Computed values

Q: What does PBEsol give for orthorhombic ZrSnSi<sub>2</sub>O<sub>8</sub> (Amm2) (under 1.5 GPa pressure)?
A: The calculated min. direct gap is 3.030 eV.

Task: estimate the MACE-MPA-0 (machine-learned potential) result for CaCu5-type Co<sub>5</sub>La (P6/mmm) (biaxially strained by +0.75% in the (0001) plane).
Answer: elastic strain energy 0.746 meV atom⁻¹ and mean biaxial stress (tension positive) 1.079 GPa

Q: What does PBEsol give for monoclinic WSnO<sub>5</sub> (Pm) (remark: doubtful)?
A: The directional harmonic mean hole mass ⟨1/m<sub>h</sub>*⟩⁻¹ is 2.117 mₑ.

Task: estimate the MACE-MPA-0 (machine-learned potential) result for alpha-FeBiO<sub>3</sub> (under uniaxial strain of +2% in the [0001] direction, other dimensions fixed).
Answer: elastic strain energy 2.104 meV atom⁻¹ and uniaxial stress σ (positive in tension) 2.601 GPa

Q: What does PW91 give for δ-NbN (remark: without LO-TO splitting)?
A: The maximum zone-center phonon frequency (no LO-TO splitting) is 358 cm^-1.

Task: estimate the LDA result for rhombohedral Pb<sub>4</sub>Fe<sub>3</sub>Ru (R3).
Answer: E<sub>form</sub> 0.57 eV atom⁻¹

Q: What does LDA give for rhombohedral Al<sub>2</sub>Cu<sub>5</sub>Ni (R-3m) (biaxially strained by -3% in the (11-20) plane)?
A: The calculated band gap is 0.00 eV.

Q: What does PBE give for tetragonal ordered W<sub>0.5</sub>Mo<sub>0.5</sub>O<sub>3</sub> (P4/n) (uniaxial [100] strain of -2.25%)?
A: The elastic strain energy is 3.216 meV atom⁻¹ and the uniaxial stress σ (positive in tension) is -2.955 GPa.

Q: What does r2SCAN give for Fe3Co4PtPd4 (Pmm2)?
A: The net magnetic moment μ is 1.52 μB per atom.

Task: estimate the HSEsol result for a 2D form of AlCuTe<sub>2</sub> (uniaxial strain ε<sub>yy</sub> = +1.5%, y in-plane and ⊥ shortest lattice vector).
Answer: ionization potential 5.11 eV

Task: estimate the PET-OMat-S (machine-learned potential) result for tetragonal SnSeN<sub>2</sub>S (I-4m2).
Answer: V/N 15.9 Å^3/atom

Task: estimate the r2SCAN result for trigonal NbTa<sub>2</sub>HfN<sub>4</sub> (P3m1) (P3m1-ordered, unlike-pair fraction 10%) (remark: doubtful: it includes the strain energy of another functional's geometry).
Answer: configurational energy relative to the ordered P3m1 structure containing 20% unlike pairs 4.998 meV atom⁻¹